- aqueous [NbO(O2)(OH)3(H2O)]²⁻, distorted pentagonal bipyramidal, singlet, ligand bound by 2 O; ligand, in any protonation state: peroxide: B3LYP-D4/C-PCM with no outer waters shortest Nb–O(ligand) bond length 2.031 Å, longest bond length from Nb to the ligand's O 2.040 Å, Nb–O(oxo) bond distance 1.771 Å, length of the shortest Nb–OH bond 2.078 Å, length of the longest niobium–hydroxide bond 2.087 Å, Nb–OH2 bond length 2.589 Å